Simulation summary

According to r2SCAN-D4/SMD//B3LYP-D4, the aqueous oxidation of the Ge-Si bond of GeH-Si at a corner of a ten-atom cage cut from silicon and capped with H, as on a (111) face, with Si elsewhere (a cluster model of SiGe) by peracetic acid (1 M etchant, +3 explicit H2O, multi-step oxidation) (remark: this method missed its lab check) has a ΔG(separated reactants → reactant complex) at 25 °C of 25.0 kJ mol⁻¹, a G(TS1) − ΣG(isolated reactants) at 25 °C (Si–O bond formation and 2 H transfers) of 83.1 kJ mol⁻¹, a ΔG of the pre-cleavage intermediate measured from the separated reactants at 25 °C of 78.9 kJ mol⁻¹, a Gibbs energy of the second transition state relative to the separated reactants (Ge-O forms, Ge-Si breaks, O-O breaks and 2 H transfers, 25 °C) of 69.8 kJ/mol and a free energy of the product complex with respect to the isolated reactants at 25 °C of -365.7 kJ mol⁻¹.
At the ωB97M-V/C-PCM//B3LYP-D4 level, the cleavage of the Ga–Sb bond by HBr in water for the Ga(OH)2(H2O)-SbH2 cluster model of GaSb (direct reaction with 1 M pre-associated etchant without forming an adduct, 3 extra explicit solvent waters) (remark: this method missed its lab check; includes the metal's uptake of water; the metal may hold too few waters) shows a ΔG(separated reactants → reactant complex) at 25 °C of -40.2 kJ mol⁻¹, a TS1 Gibbs energy minus the sum of the isolated reactant Gibbs energies (H transfer, T = 25 °C) of 64.9 kJ mol⁻¹, a Gibbs energy of the reaction intermediate referenced to the infinitely separated reactants (bond still intact, nothing newly coordinated to the metal except water, 25 °C) of 37.2 kJ mol⁻¹, a Gibbs energy of the second transition state relative to the separated reactants (Ga-Br forms and Ga-Sb breaks, 25 °C) of 40.3 kJ/mol and a free energy of the product complex with respect to the isolated reactants at 25 °C of -12.3 kJ mol⁻¹.
According to ωB97M-V/SMD//B3LYP-D4, the aqueous cleavage of the Hf-O bond of Hf(OH)3-OZr(OH)3 (a cluster model of doped or mixed HfO2) by OH⁻ (3 additional explicit water molecules, 1 M etchant, hydrolysis) (remark: this method missed its lab check; includes the metal's uptake of water; the metal may hold too few waters; forms with a further bridge, which can be much lower, were left out) has a ΔG(separated reactants → reactant complex) at 25 °C of -110.7 kJ mol⁻¹, a ΔGTS relative to the free reactants for Hf–O bond scission at 25 °C of -57.7 kJ mol⁻¹ and a free energy of the product complex with respect to the isolated reactants at 25 °C of -84.3 kJ mol⁻¹.
At the ωB97M-V/C-PCM//B3LYP-D4 level, aq. HO2⁻ oxidation of Si(OH)3-SiH2OH (Si-Si bond, Si cluster model) (1 M etchant, +3 explicit H2O, multi-step oxidation) (remark: this method missed its lab check) shows a ΔG(separated reactants → reactant complex) at 25 °C of -23.2 kJ mol⁻¹, a G(INT1) − G(separated reactants) at 25 °C with the bond intact of -19.7 kJ mol⁻¹, a Gibbs energy of the second transition state relative to the separated reactants (Si-O forms and Si-O breaks, 25 °C) of -2.3 kJ/mol, a Gibbs energy ΔG of the 2nd intermediate (addition complex) relative to the infinitely separated reactants at 25 °C of -15.1 kJ mol⁻¹, a Gibbs energy of the third transition state relative to the separated reactants (Si-O forms, Si-Si breaks, O-O breaks and H transfer, 25 °C) of 3.9 kJ/mol and a free energy of the product complex with respect to the isolated reactants at 25 °C of -610.6 kJ mol⁻¹.
At the LC-ωPBE-D3(BJ)/SMD//B3LYP-D4 level, the aqueous cleavage of the Si-F bond of Si(SiH3)3-F (a cluster model of silicon after a halogen's etch) by OH⁻ (1 further explicit water, etchant at 1 mol/L, associative path) (remark: this method missed its lab check; with so few waters the separated reactants lie too high, so the etchant seems too reactive) shows a ΔG(separated reactants → reactant complex) at 25 °C of 28.9 kJ mol⁻¹, a Gibbs free energy change for forming the intermediate adduct from the separated reactants at 25 °C of -38.5 kJ mol⁻¹, a ΔG_TS2 relative to the free reactants (Si-F breaking, T = 25 °C) of -32.4 kJ mol⁻¹ and a free energy of the product complex with respect to the isolated reactants at 25 °C of -54.8 kJ mol⁻¹.
At the LC-ωPBE-D3(BJ)/SMD//B3LYP-D4 level, the aqueous oxidation of the Ge-Si bond of GeH2(SiH3)-SiH3 (a cluster model of SiGe) by HO2⁻ (2 further explicit waters, etchant at 1 mol/L, multistep oxidation) (remark: this method missed its lab check) shows a ΔG(separated reactants → reactant complex) at 25 °C of 30.9 kJ mol⁻¹, a ΔG of the pre-cleavage intermediate measured from the separated reactants at 25 °C of 31.6 kJ mol⁻¹, a Gibbs energy of the second transition state relative to the separated reactants (Ge-O forms, Ge-Si breaks and O-O breaks, 25 °C) of 74.1 kJ/mol and a free energy of the product complex with respect to the isolated reactants at 25 °C of -404.6 kJ mol⁻¹.
According to PBE0-D3(BJ)/SMD//B3LYP-D4, wet-chemical scission of the hafnium silicate model compound Si(OH)3–OHf(OH)3 at its Si–O linkage by F⁻ in aqueous medium (3 additional explicit water molecules, 1 M etchant, associative mechanism) (remark: this method missed its lab check; includes the metal's uptake of water; the metal may hold too few waters; forms with a further bridge, which can be much lower, were left out) has a ΔG(separated reactants → reactant complex) at 25 °C of -36.3 kJ mol⁻¹, a free energy of the Si–F bond-forming transition state TS1 relative to the isolated reactants at 25 °C of 34.7 kJ mol⁻¹, a Gibbs free energy change for forming the intermediate adduct from the separated reactants at 25 °C of -0.2 kJ mol⁻¹, a ΔG_TS2 relative to the free reactants (Si-O breaking, T = 25 °C) of 16.5 kJ mol⁻¹ and a free energy of the product complex with respect to the isolated reactants at 25 °C of -12.7 kJ mol⁻¹.
At the ωB97M-V/C-PCM//B3LYP-D4 level, Si–H bond oxidation in SiHF2-H by aqueous H2O2 (1 M etchant, +3 explicit H2O, multi-step oxidation) (remark: this method missed its lab check) shows a ΔG(separated reactants → reactant complex) at 25 °C of 22.4 kJ mol⁻¹, a ΔG at 25 °C from the separated reactants to the first transition state (Si–O bond formation with hydrogen transfer) of 42.8 kJ mol⁻¹, a Gibbs free energy change for forming the intermediate adduct from the separated reactants at 25 °C of 38.2 kJ mol⁻¹, a Gibbs energy of the second transition state relative to the separated reactants (Si-O forms, H-O forms, Si-H breaks, O-O breaks and H transfer, 25 °C) of 88.1 kJ/mol and a free energy of the product complex with respect to the isolated reactants at 25 °C of -437.9 kJ mol⁻¹.
At the LC-ωPBE-D3(BJ)/SMD//B3LYP-D4 level, the Si(NH2)2(OH)-NHSiH3 + H3O⁺ acid hydrolysis reaction in water (Si–N cleavage, silicon nitride cluster model) (no further explicit waters, etchant at 1 mol/L, associative path) (remark: this method missed its lab check; with so few waters the separated reactants lie too high, so the etchant seems too reactive) shows a ΔG(separated reactants → reactant complex) at 25 °C of -92.1 kJ mol⁻¹, a ΔG at 25 °C from the separated reactants to the first transition state (Si–O bond formation with hydrogen transfer) of -23.9 kJ mol⁻¹, a ΔG of the first intermediate (adduct) vs. separated reactants at 25 °C of -143.2 kJ mol⁻¹, a free energy of the hydrogen-transfer transition state TS2 with respect to the isolated reactants at 25 °C of -21.0 kJ mol⁻¹, a Gibbs energy ΔG of the 2nd intermediate (addition complex) relative to the infinitely separated reactants at 25 °C of -121.1 kJ mol⁻¹ and a ΔG(separated reactants → Si-N cleavage TS3) at 25 °C of -96.7 kJ mol⁻¹.
At the PBE0-D3(BJ)/SMD//B3LYP-D4 level, Ge(SiH3)2(OH)–SiH3 + H2O (aqueous Ge–Si cleavage, SiGe cluster model) (+3 explicit H2O, pure H2O, direct, no adduct) (remark: this method missed its lab check) shows a ΔG(separated reactants → reactant complex) at 25 °C of 7.6 kJ mol⁻¹, a relative free energy of the TS (Ge-O formation, Ge-Si cleavage and H transfer, separated reactants = 0, 25 °C) of 159.8 kJ mol⁻¹ and a free energy of the product complex with respect to the isolated reactants at 25 °C of 16.7 kJ mol⁻¹.
At the LC-ωPBE-D3(BJ)/SMD//B3LYP-D4 level, the aqueous cleavage of the Si-O bond of Si(OH)2F-OSiH3 (a cluster model of SiO2) by water (helped by HF) (3 further explicit waters, etchant at 1 mol/L, associative path) (remark: this method missed its lab check) shows a ΔG(separated reactants → reactant complex) at 25 °C of 18.9 kJ mol⁻¹, a ΔG at 25 °C from the separated reactants to the first transition state (Si–O bond formation with hydrogen transfer) of 66.1 kJ mol⁻¹, a ΔG of the first intermediate (adduct) vs. separated reactants at 25 °C of 59.4 kJ mol⁻¹, a Gibbs energy ΔG of the 2nd intermediate (addition complex) relative to the infinitely separated reactants at 25 °C of 57.9 kJ mol⁻¹, a ΔG(separated reactants → Si-O cleavage TS3) at 25 °C of 62.2 kJ mol⁻¹ and a free energy of the product complex with respect to the isolated reactants at 25 °C of 31.8 kJ mol⁻¹.
At the r2SCAN-D4/SMD//B3LYP-D4 level, OH⁻ attack in water that cleaves the Ge–O bond of Ge(OH)2F-OSiH3 (a molecular model of SiGe oxide) (3 additional explicit water molecules, 1 M etchant, associative mechanism) (remark: this method missed its lab check) shows a ΔG(separated reactants → reactant complex) at 25 °C of -30.2 kJ mol⁻¹, a G(TS1) − ΣG(isolated reactants) at 25 °C (Ge–O bond formation and 2 H transfers) of -10.0 kJ mol⁻¹, a Gibbs free energy change for forming the intermediate adduct from the separated reactants at 25 °C of -67.1 kJ mol⁻¹, a ΔG_TS2 relative to the free reactants (Ge-O breaking, T = 25 °C) of -21.8 kJ mol⁻¹ and a free energy of the product complex with respect to the isolated reactants at 25 °C of -53.9 kJ mol⁻¹.
According to DLPNO-CCSD(T)/CBS//B3LYP-D4 plus ωB97M-V/SMD solvation, SiF3–SnH3 + H2O (aqueous Si–Sn cleavage, SiGeSn cluster model) (neat H₂O, associative path, 3 added explicit H₂O) (remark: this method missed its lab check) has a ΔG(separated reactants → reactant complex) at 25 °C of 26.9 kJ mol⁻¹, a free energy of the Si–O bond-forming transition state TS1 relative to the isolated reactants at 25 °C of 36.3 kJ mol⁻¹, a ΔG of the first intermediate (adduct) vs. separated reactants at 25 °C of 26.4 kJ mol⁻¹, a Gibbs energy ΔG of the 2nd intermediate (addition complex) relative to the infinitely separated reactants at 25 °C of 29.8 kJ mol⁻¹, a ΔG(separated reactants → Si-Sn cleavage TS3) at 25 °C of 65.4 kJ mol⁻¹ and a relative free energy ΔG of the bond-cleaved intermediate Int3 bearing a new group on the centre at 25 °C (separated reactants taken as zero) of 37.6 kJ mol⁻¹.
According to ωB97M-V/C-PCM//B3LYP-D4, the aqueous oxidation of the Si-Si bond of Si(SiH3)F2-SiH3 (a cluster model of silicon) by Cl2 (3 further explicit waters, etchant at 1 mol/L, multistep oxidation) (remark: this method missed its lab check) has a ΔG(separated reactants → reactant complex) at 25 °C of 27.6 kJ mol⁻¹, a ΔG at 25 °C from the separated reactants to the first transition state (Si–O bond formation with hydrogen transfer) of 64.7 kJ mol⁻¹, a Gibbs free energy change for forming the intermediate adduct from the separated reactants at 25 °C of 50.2 kJ mol⁻¹, a Gibbs free energy change from the free reactants to the second transition state (Si–Cl bond forms as the Si–Si and Cl–Cl bonds break) at 25 °C of 77.6 kJ mol⁻¹ and a free energy of the product complex with respect to the isolated reactants at 25 °C of -390.5 kJ mol⁻¹.
According to DLPNO-CCSD(T)/CBS//B3LYP-D4 plus ωB97M-V/SMD solvation, the aqueous cleavage of the Si-C bond of SiF3-CH3 (a cluster model of a low-k organosilicate) by HF (no further explicit waters, etchant at 1 mol/L, direct path with no adduct) (remark: this method missed its lab check) has a ΔG(separated reactants → reactant complex) at 25 °C of 21.3 kJ mol⁻¹, a Gibbs energy of the transition state relative to the separated reactants (Si-F forms, Si-C breaks and H transfer, 25 °C) of 182.8 kJ/mol and a free energy of the product complex with respect to the isolated reactants at 25 °C of -77.3 kJ mol⁻¹.
At the LC-ωPBE-D3(BJ)/SMD//B3LYP-D4 level, the aqueous oxidation of the Si-C bond of Si(OH)3-CH3 (a cluster model of a low-k organosilicate) by peracetic acid (3 further explicit waters, etchant at 1 mol/L, multistep oxidation) (remark: this method missed its lab check) shows a ΔG(separated reactants → reactant complex) at 25 °C of 17.3 kJ mol⁻¹, a free energy of the Si–O bond-forming transition state TS1 relative to the isolated reactants at 25 °C of 104.5 kJ mol⁻¹, a Gibbs free energy change for forming the intermediate adduct from the separated reactants at 25 °C of 94.6 kJ mol⁻¹, a Gibbs energy of the second transition state relative to the separated reactants (C-O forms, Si-C breaks, O-O breaks and H transfer, 25 °C) of 180.7 kJ/mol and a free energy of the product complex with respect to the isolated reactants at 25 °C of -320.5 kJ mol⁻¹.
At the ωB97M-V/C-PCM//B3LYP-D4 level, the reaction SiH2(OH)-Si(OH)3 + F⁻ (Si-Si cleavage, aqueous, Si cluster model) (3 additional explicit water molecules, 1 M etchant, associative mechanism) (remark: this method missed its lab check) shows a ΔG(separated reactants → reactant complex) at 25 °C of -1.1 kJ mol⁻¹, a ΔG of the first intermediate (adduct) vs. separated reactants at 25 °C of 12.3 kJ mol⁻¹, a ΔG(TS2, Si–Si cleavage) vs. separated reactants at 25 °C of 53.8 kJ mol⁻¹, a relative free energy of the bond-cleaved second intermediate bearing a new group on its center (25 °C, sum of isolated reactants set to zero) of 47.8 kJ mol⁻¹, a free energy at 25 °C of the third activated complex (2 hydrogen transfers) with the separated reactants taken as zero of 55.4 kJ mol⁻¹ and a free energy of the product complex with respect to the isolated reactants at 25 °C of -122.7 kJ mol⁻¹.
According to PBE0-D3(BJ)/SMD//B3LYP-D4, the GeF3-GeH3 + HF reaction in water (Ge-Ge cleavage, Ge cluster model) (3 additional explicit water molecules, 1 M etchant, associative mechanism) (remark: this method missed its lab check) has a ΔG(separated reactants → reactant complex) at 25 °C of 32.6 kJ mol⁻¹, a Gibbs free energy change for forming the intermediate adduct from the separated reactants at 25 °C of 19.0 kJ mol⁻¹, a Gibbs energy of the second transition state relative to the separated reactants (Ge-O forms, Ge-Ge breaks and H transfer, 25 °C) of 185.2 kJ/mol and a free energy of the product complex with respect to the isolated reactants at 25 °C of 33.2 kJ mol⁻¹.
At the LC-ωPBE-D3(BJ)/SMD//B3LYP-D4 level, the aqueous oxidation of the Si-H bond of Si(BH3⁻)(SiH3)(OH)-H (a cluster model of silicon with boron) by H2O2 (oxidation in a single elementary step, 1 molar etchant, 3 more waters included explicitly) (remark: this method missed its lab check) shows a ΔG(separated reactants → reactant complex) at 25 °C of 25.8 kJ mol⁻¹, a free energy barrier from the separated reactants at 25 °C for forming Si–O and H–O bonds and breaking Si–H and O–O bonds with transfer of 4 H of 165.4 kJ mol⁻¹ and a free energy of the product complex with respect to the isolated reactants at 25 °C of -419.3 kJ mol⁻¹.
According to ωB97M-V/SMD//B3LYP-D4, wet-chemical oxidation of the Ge-H bond in GeH(GeH3)(OH)-H (cluster model for Ge) with an aqueous H2O2 solution (oxidation in a single elementary step, 1 molar etchant, 3 more waters included explicitly) (remark: this method missed its lab check) has a ΔG(separated reactants → reactant complex) at 25 °C of 22.5 kJ mol⁻¹ and a free energy of the product complex with respect to the isolated reactants at 25 °C of -363.8 kJ mol⁻¹.
At the ωB97M-V/C-PCM//B3LYP-D4 level, the cleavage of the Si-N bond in Si(NH2)2F-NHSiH3 (a Si3N4 model cluster) by aqueous F⁻ (4 additional explicit water molecules, 1 M etchant, associative mechanism) (remark: this method missed its lab check) shows a ΔG(separated reactants → reactant complex) at 25 °C of 27.4 kJ mol⁻¹, a ΔG at 25 °C from the separated reactants to the first transition state (Si–O bond formation with hydrogen transfer) of 67.6 kJ mol⁻¹, a ΔG of the first intermediate (adduct) vs. separated reactants at 25 °C of 46.0 kJ mol⁻¹, a G_rel of the 2nd TS (2 H transfers, T = 25 °C, zero at isolated reactants) of 54.2 kJ mol⁻¹, a Gibbs energy ΔG of the 2nd intermediate (addition complex) relative to the infinitely separated reactants at 25 °C of -18.0 kJ mol⁻¹ and a ΔG(isolated reactants → TS3) at 25 °C with the Si-F bond forming in TS3 of 49.8 kJ mol⁻¹.
At the DLPNO-CCSD(T)/CBS//B3LYP-D4 plus ωB97M-V/SMD solvation level, the aqueous cleavage of the Si-O bond of Si(OH)2(O⁻)-OSiH3 (a cluster model of SiO2 in an alkali) by F⁻ (3 additional explicit water molecules, 1 M etchant, associative mechanism) (remark: this method missed its lab check; continuum solvation is poor at so high a charge) shows a ΔG(separated reactants → reactant complex) at 25 °C of 20.6 kJ mol⁻¹, a free energy of the Si–F bond-forming transition state TS1 relative to the isolated reactants at 25 °C of 65.2 kJ mol⁻¹, a Gibbs free energy change for forming the intermediate adduct from the separated reactants at 25 °C of 55.5 kJ mol⁻¹, a ΔG_TS2 relative to the free reactants (Si-O breaking, T = 25 °C) of 62.2 kJ mol⁻¹ and a free energy of the product complex with respect to the isolated reactants at 25 °C of 27.4 kJ mol⁻¹.
According to PBE0-D3(BJ)/SMD//B3LYP-D4, the breaking of the silicon-silicon bond in Si(SiH3)2(OH)-SiH3 (a molecular model of silicon) by liquid water (no further explicit waters, etchant at 1 mol/L, direct path with no adduct) (remark: this method missed its lab check; a structure keeps a stray imaginary mode) has a ΔG(separated reactants → reactant complex) at 25 °C of 4.9 kJ mol⁻¹.
According to LC-ωPBE-D3(BJ)/SMD//B3LYP-D4, the aqueous cleavage of the Si-C bond of SiF-CH2 at a corner of the cage Si4(CH2)6, whose other corners bear H (a cluster model of SiC) by acid hydrolysis with H3O⁺ (direct mechanism with no adduct intermediate, 3 additional explicit waters, etchant concentration 1 mol/L) (remark: this method missed its lab check; probably too high, as the hydronium must stay beside the bond) has a ΔG(separated reactants → reactant complex) at 25 °C of 34.2 kJ mol⁻¹, a Gibbs energy of the transition state relative to the separated reactants (Si-O forms, Si-C breaks and 4 H transfers, 25 °C) of 188.7 kJ/mol and a free energy of the product complex with respect to the isolated reactants at 25 °C of -22.9 kJ mol⁻¹.
At the PBE0-D3(BJ)/SMD//B3LYP-D4 level, the aqueous cleavage of the Ge-Si bond of Ge(SiH3)3-SiH3 (a cluster model of SiGe) by F⁻ (3 further explicit waters, etchant at 1 mol/L, direct path with no adduct) (remark: this method missed its lab check) shows a ΔG(separated reactants → reactant complex) at 25 °C of 36.3 kJ mol⁻¹, a ΔG‡ of the first step (concerted Ge–F formation and Ge–Si cleavage) measured from the separated reactants at 25 °C of 184.3 kJ mol⁻¹, a ΔG of the intermediate vs. separated reactants (bond broken, new group bound to the center, 25 °C) of 182.6 kJ mol⁻¹, a ΔG(TS2, Ge–O formation + H transfer) vs. separated reactants at 25 °C of 190.3 kJ mol⁻¹ and a free energy of the product complex with respect to the isolated reactants at 25 °C of 89.9 kJ mol⁻¹.
At the DLPNO-CCSD(T)/CBS//B3LYP-D4 plus ωB97M-V/SMD solvation level, Si-O bond breaking by F⁻ (aqueous, SiO_xN_y cluster model Si(NH2)3-OSiH3) (3 additional explicit water molecules, 1 M etchant, associative mechanism) (remark: this method missed its lab check) shows a ΔG(separated reactants → reactant complex) at 25 °C of 39.7 kJ mol⁻¹, a free energy of the Si–F bond-forming transition state TS1 relative to the isolated reactants at 25 °C of 58.7 kJ mol⁻¹, a Gibbs free energy change for forming the intermediate adduct from the separated reactants at 25 °C of 31.6 kJ mol⁻¹, a ΔG_TS2 relative to the free reactants (Si-O breaking, T = 25 °C) of 73.6 kJ mol⁻¹ and a free energy of the product complex with respect to the isolated reactants at 25 °C of 11.1 kJ mol⁻¹.
At the PBE0-D3(BJ)/SMD//B3LYP-D4 level, H3O⁺-assisted hydrolysis of the Ge–N bond of Ge(OH)3-NHGe(OH)3 (a model cluster for the oxidized germanium nitride surface) in water (3 additional explicit water molecules, 1 M etchant, associative mechanism) (remark: this method missed its lab check) shows a ΔG(separated reactants → reactant complex) at 25 °C of 9.2 kJ mol⁻¹, a free energy of the Ge–O bond-forming transition state TS1 relative to the isolated reactants at 25 °C of 25.6 kJ mol⁻¹, a Gibbs free energy change for forming the intermediate adduct from the separated reactants at 25 °C of 12.4 kJ mol⁻¹, a G(TS2) − G(separated reactants) for Ge–N bond breaking with H transfer at 25 °C of 36.0 kJ mol⁻¹ and a free energy of the product complex with respect to the isolated reactants at 25 °C of -28.1 kJ mol⁻¹.
According to r2SCAN-D4/SMD//B3LYP-D4, the oxidation of Ga(OH)2(H2O)-AsH2 (cluster representation of GaAs) at its Ga–As bond by the aqueous H2O2/H3O⁺ system (nonconcerted oxidation, 3 additional explicit H₂O, 1 M preformed etchant complex) (remark: this method missed its lab check; includes the metal's uptake of water; the metal may hold too few waters) has a ΔG(separated reactants → reactant complex) at 25 °C of -41.7 kJ mol⁻¹, a Gibbs energy of the first transition state relative to the separated reactants (As-O forms, O-O breaks and H transfer, 25 °C) of 20.9 kJ/mol, a Gibbs energy of the first intermediate relative to the separated reactants (with the bond whole and no new group other than water on the metal after the oxidant has split, 25 °C) of -287.2 kJ/mol, a Gibbs energy of the second intermediate relative to the separated reactants (with the bond whole and no new group other than water on the metal after the oxidant has split, 25 °C) of -318.7 kJ/mol, a ΔG(separated reactants → Ga-As cleavage TS3) at 25 °C of -289.8 kJ mol⁻¹ and a free energy of the product complex with respect to the isolated reactants at 25 °C of -346.8 kJ mol⁻¹.
According to PBE0-D3(BJ)/SMD//B3LYP-D4, the cleavage of the Ge–O bond by HCl in water for the Ge(OH)3-OGeH3 cluster model of GeO2 (reactants plus 3 explicit H2O, preformed etchant complex conc. 1 M, associative mechanism) (remark: this method missed its lab check) has a ΔG(separated reactants → reactant complex) at 25 °C of 5.0 kJ mol⁻¹, a ΔG at 25 °C from the separated reactants to the first transition state (Ge–Cl bond formation with hydrogen transfer) of 12.1 kJ mol⁻¹, a Gibbs free energy change for forming the intermediate adduct from the separated reactants at 25 °C of 14.2 kJ mol⁻¹, a ΔG_TS2 relative to the free reactants (Ge-O breaking, T = 25 °C) of 31.2 kJ mol⁻¹ and a free energy of the product complex with respect to the isolated reactants at 25 °C of 14.8 kJ mol⁻¹.
According to ωB97M-V/SMD//B3LYP-D4, the aqueous cleavage of the B-O bond of B(OH)2-OSi(OH)3 (a cluster model of borosilicate glass) by two HF (reactants plus 3 explicit H2O, preformed etchant complex conc. 1 M, associative mechanism) (remark: this method missed its lab check) has a ΔG(separated reactants → reactant complex) at 25 °C of 23.0 kJ mol⁻¹, a ΔG at 25 °C from the separated reactants to the first transition state (B–F bond formation with hydrogen transfer) of 47.6 kJ mol⁻¹, a ΔG of the first intermediate (adduct) vs. separated reactants at 25 °C of 13.8 kJ mol⁻¹, a free energy of the hydrogen-transfer transition state TS2 with respect to the isolated reactants at 25 °C of 24.9 kJ mol⁻¹, a Gibbs energy ΔG of the 2nd intermediate (addition complex) relative to the infinitely separated reactants at 25 °C of 10.4 kJ mol⁻¹ and a TS3 free energy relative to infinitely separated reactants (B–O scission with 3 H transfers, T = 25 °C) of 38.4 kJ mol⁻¹.
According to ωB97M-V/SMD//B3LYP-D4, OH⁻ attack on a Si(NH2)3-NHSi(CH3)3 cluster representing SiCN with Si–N bond rupture in aqueous medium (3 additional explicit water molecules, 1 M etchant, associative mechanism) (remark: this method missed its lab check) has a ΔG(separated reactants → reactant complex) at 25 °C of 27.1 kJ mol⁻¹, a free energy of the Si–O bond-forming transition state TS1 relative to the isolated reactants at 25 °C of 71.5 kJ mol⁻¹, a ΔG of the first intermediate (adduct) vs. separated reactants at 25 °C of 47.5 kJ mol⁻¹, a free energy of the hydrogen-transfer transition state TS2 with respect to the isolated reactants at 25 °C of 69.0 kJ mol⁻¹, a Gibbs energy ΔG of the 2nd intermediate (addition complex) relative to the infinitely separated reactants at 25 °C of 48.3 kJ mol⁻¹ and a free energy of the product complex with respect to the isolated reactants at 25 °C of -13.6 kJ mol⁻¹.
At the r2SCAN-D4/SMD//B3LYP-D4 level, the Si(GeH3)(SiH3)(OH)-SiH3 + HF reaction in water (Si-Si cleavage, SiGe cluster model) (3 additional explicit water molecules, 1 M etchant, associative mechanism) (remark: this method missed its lab check) shows a ΔG(separated reactants → reactant complex) at 25 °C of 15.9 kJ mol⁻¹, a G(TS1) − ΣG(isolated reactants) at 25 °C (Si–F bond formation and 2 H transfers) of 48.5 kJ mol⁻¹, a Gibbs free energy change for forming the intermediate adduct from the separated reactants at 25 °C of 44.2 kJ mol⁻¹, a G(TS2) − G(separated reactants) for Si–Si breaking with 2 H transfers at 25 °C of 92.0 kJ mol⁻¹ and a free energy of the product complex with respect to the isolated reactants at 25 °C of -76.0 kJ mol⁻¹.